Computed values

1. Au_Pd substitutional defect in amorphous Pd$_{78}$Cu$_{6}$Si$_{16}$, arithmetic mean over sites: RPBE on r2SCAN geometries (remark: the same calculation in r2SCAN missed its lab check; a learned potential made the glass; some hops end in hardly any well; sites were chosen for an easy hop of the host's atom) difference in vacancy-mediated diffusion activation energy from Pd self-diffusion, taken as barrier difference less vacancy binding energy -0.16 eV
2. Mo_Pd substitutional defect in amorphous Pd$_{80}$Si$_{20}$, arithmetic mean over sites: RPBE on r2SCAN geometries (remark: the same calculation in r2SCAN missed its lab check; a learned potential made the glass; only 1 site gave a value; sites were chosen for an easy hop of the host's atom) difference in vacancy-mediated diffusion activation energy from Pd self-diffusion, taken as barrier difference less vacancy binding energy 0.13 eV